Computed values

Within vdW-DF3-opt2, CH4 (I-43m, no. 217) (under 2 GPa) (remark: doubtful: the pseudopotential, basis or grid may have caused an error) is found to have a min. optical phonon freq. at Γ (imag. as negative) of 247.0 cm-1.